Crystal & Symmetry & Method & Remark & Electron band mass [m_0] \\
\hline
PoSe₂ & C2/m & LDA (VWN) & doubtful & 0.17 \\
GeSbF₅ & C2/c & r2SCAN meta-GGA & doubtful & 0.59 \\
SrCu₂Se₂ & P3̄m1 & HSE06 hybrid DFT & - & 0.15 \\
MgLu₂SiO₆ & R3̄ & r²SCAN+D3(BJ)-ATM & - & 0.43 \\